DFT results

We ran PBE+D3(BJ) on MgO (magnesium oxide) (-2.4% [111] uniaxial strain) and found that its one-third of the trace of the high-frequency dielectric tensor is 3.139, its isotropically averaged refractive index n(λ → ∞) is 1.772 and its extraordinary minus ordinary refractive index is -0.011. Measurements on unstrained MgO (Fm-3m) find a refractive index of 1.736 (visible spectrum). Measurements on unstrained MgO (rocksalt, Fm-3m) find an electronic permittivity of 2.94.
When Li₂ScBiS₄ in C2/m is calculated with MS2, the hole effective mass (harmonic mean over directions) is 0.677 mₑ.
We ran GGA-PBEsol on HfW2VO8 in P-4m2 (remark: doubtful) and found that its atomic volume is 11.5 A^3/atom.
When AsI₃ (arsenic triiodide) in R3̄ (+1.6% [11̄00] uniaxial strain) is calculated with HSE06@PBE, the calculated band gap is 2.83 eV. In experiments on unstrained AsI3 (R-3), the band gap is 2.31 eV (90 K, indirect, optical absorption).